Calculated properties

r2SCAN run on Al₇La₂Mg (P4̄m2, no. 115) finished: shear modulus = 33.3 GPa, Young modulus = 85.9 GPa, Poisson's ratio σ = 0.29, ρ = 3.73 g/cm³, bulk modulus −V(∂P/∂V) = 68.0 GPa, universal elastic anisotropy (A_U) = 0.31
r²SCAN+rVV10 run on Bi₁₀Ca₂O₁₇ (Cm, no. 8) finished: ΔE_f = -1.53 eV/atom
r²SCAN+rVV10 run on S₄SnSr₃ (I4/mmm, no. 139) finished: energy separation ΔE to the next valence band = 2.02 eV
r2SCAN run on Al₃C₃Cr₂Sc₄ (C2/c, no. 15) finished: ΔE_f = -0.41 eV/atom
r2SCAN run on B₁₂ClH₁₂Tl₃ (R3̄m, no. 166) finished: ΔE_f = -0.30 eV/atom
r2SCAN run on Sc4NiPd2Zn (R-3m) finished: reflectivity at 450 nm = 32 %, reflectivity at 550 nm = 37 %, reflectivity at 633 nm = 47 %, reflectivity at 650 nm = 49 %
r²SCAN+rVV10 shifted to the HSE06 gap run on AsCl₆CuRb₂ (Fm3̄m, no. 225) finished: coefficient of direct absorption for 589 nm light = 0.00 per μm, photovoltaic efficiency limit of a 0.5 μm film from direct optical transitions = 3.7 %
r2SCAN run on Hf₃Re₂Tl (P4/mmm, no. 123) finished: DOS at the Fermi level (SOC included) = 0.46 per eV per atom
r2SCAN run on Cu7Zn3 (C2/m) finished: computed band gap E_g = 0.00 eV; vs lab value: Cu0.7Zn0.3 (alloy): band gap 0 eV (metallic, no gap)
r²SCAN+U shifted to the HSE06 gap run on CeK₃O₈V₂ (P3̄m1, no. 164) finished: n(E ⊥ c) at 589 nm = 1.80, refractive index for 589 nm light polarised parallel to the c-axis = 1.87
r²SCAN+rVV10 run on BrF₂Gd (R3̄m, no. 166) finished: average Bader charge of Gd = 2.27 e, average Bader charge of Br = -0.67 e, average Bader charge of F = -0.80 e
r2SCAN run on Ni₃Pt (Cmmm, no. 65) finished: net magnetization = 0.68 T, spin polarisation P(E_F) = -79 %; vs lab value: Ni0.75Pt0.25 (alloy): saturation moment per atom 0.44 μB
r²SCAN+U run on Ba₂Fe₄Nd₂O₁₁ (Cmmm, no. 65) (remark: 4f levels left out) finished: computed band gap E_g = 2.33 eV
r²SCAN+rVV10 run on C7H3Li2NO4 (C2/c) finished: m_h* (∥ b) = 16 m_e, m* of holes at 5° from the c-axis = 40 m_e
r2SCAN run on NbPtSi (Pnma) finished: Nb-site V_zz = -2.56 ×10²¹ V/m², η of the EFG at Nb = 0.89, Nb NQCC (absolute value) = 19.8 MHz, highest nuclear quadrupole resonance frequency of niobium = 3.08 MHz, Si-site V_zz = 0.86 ×10²¹ V/m², η of the EFG at Si = 0.09
r²SCAN shifted to the HSE06 gap run on Ce(PO4)Cl (C2/m) finished: long-wavelength limit of the optical refractive index n_∞ = 2.14, high-frequency relative permittivity = 4.56, n at 589 nm = 2.45, static electronic birefringence = 0.311, refractive-index anisotropy at 589 nm = 0.538, direct absorption onset at α = 1 μm⁻¹ = 2.37 eV